Compound, Symmetry, System, Theory, Remark, Result
Pt₃Se₄, R3̄m, "Cl dopant on a Se site (site 2 of 2), substituted fraction x = 1/16", PET-MAD-S 1.6 (machine-learned potential), doubtful: it includes the strain energy of another functional's geometry, energy of substitution 0.1 eV
TaHf₂Ge₂, P4/mbm, "(1 0 1) facet, 9.8 Å slab", DFT (PBEsol), -, vacuum work function 4.0 eV